DFT results

Q: What does PBE+rVV10L give for a substitutional Bi impurity at the Mo site (BiMo) (site 1 of 3) in ordered MoS<sub>0.5</sub>Se<sub>1.5</sub> [P-6m2] (1 out of 12) (remark: doubtful)?
A: The cell spin magnetic moment is 0.491 μ_B and the largest atomic spin magnetic moment is 0.185 μ_B.

Task: estimate the r2SCAN meta-GGA result for a neutral N interstitial in GeSi5N8 [Pm] (42-atom cell).
Answer: cell spin magnetic moment 1 μ_B and largest atomic spin magnetic moment 0.216 μ_B

Task: estimate the GGA-PBE result for a neutral vacant P site (VP) (next to 4 Nb and 2 Ta) in ordered Ta<sub>0.5</sub>Nb<sub>0.5</sub>P [Imm2] (periodic cell with 36 atoms) (remark: doubtful).
Answer: cell spin magnetic moment 0.254 μ_B and largest atomic spin magnetic moment 0.018 μ_B

Task: estimate the GGA-PBE result for a substitutional Zn impurity at the Sb site (ZnSb) in a sheet of BiSbSeTe<sub>2</sub> (14.3% Zn doping) (remark: doubtful: the moment doesn't fit the electron count, so bands are partly filled on this k-mesh).
Answer: cell spin magnetic moment 0.701 μ_B and largest atomic spin magnetic moment 0.033 μ_B

Task: estimate the HSE06 hybrid DFT result for a substitutional Pb impurity at the In site (PbIn) in KInTe<sub>2</sub> [I4/mcm] (1 out of 8) (remark: doubtful).
Answer: cell spin magnetic moment 1 μ_B

Q: What does SCAN give for a substitutional C impurity at the N site (CN) (site 3 of 3) in YSc<sub>2</sub>N<sub>3</sub> [P-3m1] (16.7% C doping) (remark: doubtful)?
A: The cell spin magnetic moment is 0.109 μ_B and the largest atomic spin magnetic moment is 0.045 μ_B.

Q: What does HSE06 hybrid DFT give for a substitutional Br impurity at the Se site (BrSe) in Th<sub>2</sub>N<sub>2</sub>Se [I4/mmm] (1 out of 5) (remark: doubtful)?
A: The cell spin magnetic moment is 0.258 μ_B and the largest atomic spin magnetic moment is 0.016 μ_B.

Q: What does PBE+U give for a substitutional Cl impurity at the O site (ClO) (site 2 of 2) in BaSr<sub>2</sub>Ti<sub>3</sub>O<sub>9</sub> [P-3m1] (1 out of 18) (remark: doubtful)?
A: The cell spin magnetic moment is 0.312 μ_B and the largest atomic spin magnetic moment is 0.103 μ_B.

Q: What does GGA-PBE give for a neutral vacant N site (VN) (next to 3 Al and 1 Sc) in ordered Sc<sub>0.25</sub>Al<sub>0.75</sub>N [Pmm2] (periodic cell with 32 atoms)?
A: The cell spin magnetic moment is 0.925 μ_B and the largest atomic spin magnetic moment is 0.182 μ_B.

Task: estimate the GGA-PBE result for a substitutional Y impurity at the Cd site (YCd) in CaCdF<sub>4</sub> [P4/mmm] (1 out of 4) (remark: doubtful).
Answer: cell spin magnetic moment 0.239 μ_B and largest atomic spin magnetic moment 0.072 μ_B

Task: estimate the GGA-PBE result for a neutral vacant Y site (VY) in YIn<sub>2</sub>N<sub>3</sub> [P-3m1] (periodic cell with 24 atoms) (remark: doubtful: the moment doesn't fit the electron count, so bands are partly filled on this k-mesh).
Answer: cell spin magnetic moment 2.852 μ_B and largest atomic spin magnetic moment 0.113 μ_B

Q: What does GGA-PBEsol give for a substitutional vanadium impurity at the W site in ordered W<sub>0.5</sub>Mo<sub>0.5</sub>O<sub>3</sub> [P4cc] (1 out of 4) (remark: doubtful)?
A: The cell spin magnetic moment is 0.099 μ_B and the largest atomic spin magnetic moment is 0.012 μ_B.

Task: estimate the GGA-PBE result for a substitutional Pb impurity at the Bi site (PbBi) in beta-bismuth tetratitanate (1 out of 4) (remark: doubtful).
Answer: cell spin magnetic moment 0.334 μ_B and largest atomic spin magnetic moment 0.046 μ_B

Task: estimate the DFT-LDA result for a substitutional Sn impurity at the As site (SnAs) in CaAs<sub>2</sub>O<sub>6</sub> [P-31m] (1 out of 6).
Answer: cell spin magnetic moment 1 μ_B and largest atomic spin magnetic moment 0.068 μ_B

Task: estimate the r2SCAN meta-GGA result for Ga substituting for Zn in zinc-blende ZnS [F-43m] (1 in 16).
Answer: cell spin magnetic moment 0.925 μ_B and largest atomic spin magnetic moment 0.277 μ_B

Task: estimate the DFT-LDA result for a substitutional Si impurity at the N site (SiN) (site 2 of 2) in BN (boron nitride) [P-6m2] (1 out of 18).
Answer: cell spin magnetic moment 1 μ_B and largest atomic spin magnetic moment 0.684 μ_B

Q: What does GGA-PBEsol give for Ge substituting for Ga (site 5 of 5) in InGa5P2As4 [P3m1] (1 in 15) (remark: doubtful)?
A: The cell spin magnetic moment is 0.047 μ_B and the largest atomic spin magnetic moment is 0.006 μ_B.

Task: estimate the DFT-LDA result for a substitutional Ta impurity at the W site (TaW) in WO<sub>3</sub> (tungsten trioxide) [Pmmn] ((100)-oriented, in-plane biaxial strain of -1%, 1 of 8 sites doped) (remark: doubtful).
Answer: cell spin magnetic moment 0.006 μ_B and largest atomic spin magnetic moment 0.002 μ_B

Task: estimate the r2SCAN meta-GGA result for Ti substituting for Nb (site 1 of 2) in NaLiNb2O6 [R3] (25% Ti).
Answer: cell spin magnetic moment 1 μ_B and largest atomic spin magnetic moment 0.172 μ_B

Q: What does r2SCAN meta-GGA give for a neutral vacant N site (VN) (next to 2 Al, 1 Ga and 1 In) in In<sub>2</sub>GaAl<sub>3</sub>N<sub>6</sub> [Cm] (periodic cell with 36 atoms) (remark: doubtful)?
A: The cell spin magnetic moment is 0.259 μ_B and the largest atomic spin magnetic moment is 0.011 μ_B.

Q: What does r2SCAN meta-GGA give for the neutral Lu self-interstitial (Lu<sub>i</sub>) in LuScSi<sub>2</sub>O<sub>7</sub> [C2] (periodic cell with 33 atoms)?
A: The cell spin magnetic moment is 1 μ_B and the largest atomic spin magnetic moment is 0.164 μ_B.

Task: estimate the GGA-PBEsol result for a neutral vacant Zn site (VZn) (next to 3 S and 1 Se) in Cd<sub>2</sub>Zn<sub>2</sub>Se<sub>2</sub>TeS [P3m1] (periodic cell with 32 atoms) (remark: doubtful: the moment doesn't fit the electron count, so bands are partly filled on this k-mesh).
Answer: cell spin magnetic moment 0.547 μ_B and largest atomic spin magnetic moment 0.058 μ_B

Q: What does optB88-vdW give for Ge substituting for N (next to 3 Al and 1 In) in ScInAl2N4 [Pm] (1 in 16)?
A: The cell spin magnetic moment is 1 μ_B and the largest atomic spin magnetic moment is 0.382 μ_B.

Task: estimate the DFT-LDA result for a neutral vacant N site (VN) (site 2 of 2) in phenacite-type germanium nitride (periodic cell with 28 atoms) (remark: doubtful).
Answer: cell spin magnetic moment 0.444 μ_B and largest atomic spin magnetic moment 0.021 μ_B